According to MACE-MPA-0 (machine-learned potential), GeHfO3 (Pm-3m) has a volume of 13.8 Å³ per atom.
At the GGA-PBEsol level, UAuSb2 (P4/nmm) (+2% biaxial strain in the (001) plane) shows a volume of 23.2 Å³ per atom.